Computed values

crystal & space group & system & method & remark & result \\
\hline
the gas-phase ion-pair formation e⁻ + GeOBr2 → GeBr2⁺ + O⁻ + e⁻ & - & - & ωB97M-V//ωB97X-D3(BJ) & not checked against measurements; unsure, as CCSD(T) disagrees & thermochemical threshold energy at 0 K 11.41 eV \\
NiCl2(s) & R-3m & etch reaction NiCl2(s) + 2 PMe3(g) → NiCl2(PMe3)2(g) & r2SCAN+rVV10 & another spin state is close in energy & overall reaction energy per atom removed -0.77 eV \\
elementary step CH3CH(CH3)NH2* → CH3CH(CH3)NH* + H* at the Ni/Si-terminated (111) surface of NiSi & - & - & harmonic transition-state theory on RPBE//rev-vdW-DF2 & - & log10 of the forward rate constant in s⁻¹ (200 °C) 5.6; log10 of the forward rate constant in s⁻¹ (300 °C) 6.8; log10 of the forward rate constant in s⁻¹ (400 °C) 7.7; log10 of the backward rate constant in s⁻¹ (300 °C, per site at unit coverages) 2.7; log10 of the reaction probability per collision from the gas (300 °C) -4.1 \\
amorphous form of InGaZnO4 & - & In atom (neighbours O at 2.15, 2.17, 2.23 and 2.25 Å; nearest metal Ga at 2.96 Å; 3.87 Å from the defect) with the most spin in its sphere at an O vacancy holding one H (charge 0; as H on metal; the missing O was bonded to 2 In and 1 Ga; nearest metals Ga at 2.1 Å, Ga at 2.3 Å, In at 2.5 Å, In at 2.7 Å and In at 3.4 Å) & HSE06 on r2SCAN geometries & a learned potential made the glass; it may ionize in a larger cell; this form is never the stable one in HSE06 & net s spin on the atom (in its PAW sphere) 0.255 electrons; net p spin on the atom (in its PAW sphere) 0.050 electrons; net d spin on the atom (in its PAW sphere) 0.001 electrons \\